Calculated properties

hexagonal La₂O₃ [P-3m1], interstitial O, spin-polarized, total moment 0 μB at charge state +2 and 1 μB at charge state +1, not the lowest-energy structure but a metastable one at charge state +1 by HSE06 hybrid DFT (remark: one charge is never the lowest (negative U)) → trap level E_t − E_v (+1/+2) 1.32 eV, trap depth E_c − E_t (+1/+2) 3.92 eV
cubic BAs [F-43m], Ir on B's site by HSE06 hybrid DFT (remark: spin-orbit coupling matters here, and is left out; less sure for a partly filled d or f shell) → trap level E_t − E_v (0/+1) 0.68 eV, trap depth E_c − E_t (0/+1) 1.14 eV, trap level E_t − E_v (−1/0) 1.49 eV, trap depth E_c − E_t (−1/0) 0.33 eV
MgZn7Se8 [F-43m], interstitial Mo, an ordered alloy by r2SCAN with HSE06 band edges (remark: a lower state may be missing; less sure for a partly filled d or f shell; an unsure finite-size correction; the host's gap may be too narrow) → trap level E_t − E_v (+2/+3) 0.74 eV, trap depth E_c − E_t (+2/+3) 1.76 eV
yttrium aluminum garnet (Y₃Al₅O₁₂), substitutional Rh impurity at the Al site, lattice site of multiplicity 16 and Wyckoff letter a, bonded to 6 O, bond lengths averaging 1.92 Å by G0W0 from r2SCAN + r2SCAN relaxation energies (remark: less sure for a partly filled d or f shell; the host's gap may be too narrow; not converged with the cell's size; not checked against measurements) → trap level E_t − E_v (0/+1) 2.48 eV, trap level E_t − E_v (−1/0) 5.61 eV
C [Fd-3m], Pd on C's site, in its lowest form at each charge by DD-r2SCAN (remark: the spin is unsure) → trap level E_t − E_v (0/+1) 2.37 eV, pressure coefficient of ε(+1/0) − E_V 4 meV/GPa, shift per unit pressure of the (+1/0) trap depth measured from the conduction band edge, E_C − E_T 1 meV/GPa
rutile (TiO₂), substitutional Al impurity at the Ti site by r2SCAN with HSE06 band edges (remark: the host's gap is unsure; the carriers probably lie mostly on the host's atoms; this method missed its lab check) → trap level E_t − E_v (−1/+1) 0.22 eV, trap depth E_c − E_t (−1/+1) 3.16 eV
monoclinic ZrO₂ [P2₁/c], Nb–La defect pair (Nb_Zr–La_Zr), lowest-energy configuration for each charge state by HSE06 hybrid DFT (remark: its two charges lie on unlike sites or axes; not checked against measurements) → trap level E_t − E_v (−1/0) 4.03 eV, pressure coefficient of ε(0/-1) − E_V 4 meV/GPa, shift per unit pressure of the (0/-1) trap depth measured from the conduction band edge, E_C − E_T -8 meV/GPa
rutile GeO₂ [P4₂/mnm], Si–Ga defect pair (Si_Ge–Ga_Ge), lowest-energy configuration for each charge state by HSEsol (remark: not checked against measurements) → trap level E_t − E_v (−1/0) 0.25 eV, pressure coefficient of ε(0/-1) − E_V -4 meV/GPa, shift per unit pressure of the (0/-1) trap depth measured from the conduction band edge, E_C − E_T 56 meV/GPa